SrNiCuGe (space group R3m) | r2SCAN | compression modulus: 73 GPa